We ran HSE06 on the (100) surface of Sc3SeS2 in Immm (3.7 Å film) and found that its vacuum work function is 2.98 eV. Experimentally, Au3Cu (ordered L1_2, Pm-3m) has a band gap of 0 eV (metallic, no gap). When Au3Cu in #166 is calculated with LDA, the theoretical Eg is 0.00 eV. When a (100) slab of Sr2TiO3F2 in #129 (5.6 Å film) is calculated with HSE12s, the EA is 1.82 eV. When a neutral O vacancy (next to 1 Ti) in Pb3Zr2TiO9 in P3m1 (30-atom cell) is calculated with SCAN0 (remark: doubtful), the theoretical largest Eg near the Fermi energy is 2.225 eV. When a calcium dopant on a sodium site (Ca_Na) in Cs2NaCoF6 in #166 (1 in 4) is calculated with r2SCAN, the net μ_spin per cell is 15 μ_B. When a neutral vacancy on the aluminum sublattice (V_Al) in Hf2NbAl in #123 (32-atom cell) is calculated with EV93, the DOS near EF (about ±0.4 eV) is 0.974 states/eV per atom. We ran MACE-MPA-0 (machine-learned potential) on a neutral Si vacancy (next to 4 Ge) in Si6CGe5 in C222 (24-atom cell, from the pure elements) and found that its energy of formation is 1.47 eV. When an isolated sheet of Nb2WS6 in #12 (1 layer) is calculated with r2SCAN+D3(BJ), the cleaving energy is 0.46 J/m2. We ran HSE06 on an antimony dopant on a tellurium site (Sb_Te) in Cd2HgSe2Te in #156 (1 in 4) (remark: doubtful) and found that its net μ_spin per cell is 0.000 μ_B and its largest on-site spin moment is 0.000 μ_B. We ran LDA on Y2Sc2O in #123 and found that its DOS near EF (about ±0.4 eV) is 1.155 states/eV per atom. When MgScAu2Si2 in #187 is calculated with PET-OMat-S (machine-learned potential), the min. optical phonon freq. at Γ (imag. as negative) is 70.94 cm⁻¹. We ran HSE12s on a (100) slab of IrRh2Co4 in #12 (4.2 Å film) (remark: doubtful) and found that its vacuum work function is 4.35 eV. When a hafnium dopant on a molybdenum site (Hf_Mo) in 2H-molybdenum ditelluride (1 in 8) is calculated with PBEsol (remark: doubtful: it includes the strain energy of another functional's geometry), the ΔE_sub is -0.94 eV. When a nickel dopant on a magnesium site (Ni_Mg) (site 1 of 2) in clinopyroxene magnesium metagermanate in #15 (1 in 8) is calculated with HSE06, the unit-cell edge length a is 9.622 Å, the cell length b is 8.946 Å, the unit-cell parameter c is 5.163 Å, the mean dopant–neighbour distance over the 6 closest atoms is 2.084 Å and the volume change per atom is -0.211 %. When a neutral Nb vacancy in PdNb2S6 in C2/m (27-atom cell) is calculated with LDA, the DOS near EF (about ±0.4 eV) is 0.271 states/eV per atom. When a neutral N interstitial in MnPt7Ge2Bi2 in I4/mmm (24-atom cell, from the pure elements) is calculated with PBEsol, the energy of formation is 1.64 eV.